Calculated properties

ωB97M-V//r2SCAN+rVV10 run on SiOCH model surface of methylated a-SiO2 (2.8 Si-CH3/nm², 1.4 OH/nm²), reaction [C2H3O2]* + RuCpEt(CO)2 → [C2H3O2]Ru(C5H5)Et(CO)* + CO (RuCpEt(CO)2 = dicarbonyl(cyclopentadienyl)(ethyl)ruthenium) at a full inhibitor layer of acetic acid (bound by AcOH + OH* → C2H3O2* + H2O; 0.7 per nm²), 1.45 nm² of surface per supercell (remark: not checked against measurements; an unconfirmed saddle; one patch of a glass that a learned potential made; the slab may have a lower form) finished: energy of the transition state with respect to the separated reactants = 1.73 eV, ΔE‡ (from the adsorbed state) = 2.36 eV